First-principles data

formula	case	method	remark	reaction threshold energy from thermochemistry at 0 K [eV]
the gas-phase dissociative ionization e⁻ + RhH(CO)4 → Rh(CO)4⁺ + H + 2 e⁻	-	PBE0-D3(BJ)//ωB97X-D3(BJ)	not checked against measurements	9.43
the gas-phase dissociative ionization e⁻ + GeCl3(OAc) → GeCl3 + OAc⁺ (rearranged) + 2 e⁻	-	ωB97M-V//ωB97X-D3(BJ)	not checked against measurements	11.40
the gas-phase dissociative electron attachment e⁻ + HfBr(NMe2) → Hf(NMe2) + Br⁻	-	r²SCAN-D4//ωB97X-D3(BJ)	not checked against measurements; the spin-orbit correction may lower a closed shell slightly too much	1.34
gas-phase dissociative ionization e⁻ + Ru(CO)4(NCMe) → Ru(CO)4 + MeCN⁺ + 2 e⁻	NCMe: acetonitrile	r²SCAN-D4//ωB97X-D3(BJ)	not checked against measurements	12.62
gas-phase dissociative ionization e⁻ + CaMe → Ca + CH3⁺ + 2 e⁻	-	B2GP-PLYP-D3(BJ)//ωB97X-D3(BJ)	not checked against measurements	11.14
the gas-phase ion-pair formation e⁻ + tBuCHO → tBu⁺ + HCO⁻ + e⁻	parent molecule: 2,2-dimethylpropanal	PBE0-D3(BJ)//ωB97X-D3(BJ)	not checked against measurements	9.78
the gas-phase dissociative electron attachment e⁻ + HfCpCl3 → HfCl3⁻ + Cp	-	B2GP-PLYP-D3(BJ)//ωB97X-D3(BJ)	not checked against measurements	3.36
dissociative electron attachment to gas-phase In(allyl) yielding allyl⁻ and In	-	B2GP-PLYP-D3(BJ)//ωB97X-D3(BJ)	not checked against measurements; a structure keeps a stray imaginary mode	1.51
gas-phase dissociative ionization e⁻ + SiMe2(SiMe3) → SiMe2 + SiMe3⁺ + 2 e⁻	-	r²SCAN-D4//ωB97X-D3(BJ)	not checked against measurements	8.81
gas-phase dissociative electron attachment e⁻ + Ta(NtBu)(OH)2 → Ta(NtBu)(OH)⁻ + OH	-	PBE0-D3(BJ)//ωB97X-D3(BJ)	not checked against measurements	4.62
gas-phase EI fragmentation HfOI + e⁻ → [HfI]⁺ + O + 2e⁻	-	PBE0-D3(BJ)//ωB97X-D3(BJ)	not checked against measurements	14.41
gas-phase dissociative ionization e⁻ + GeMeBr → GeBr + CH3⁺ + 2 e⁻	-	ωB97M-V//ωB97X-D3(BJ)	not checked against measurements	12.42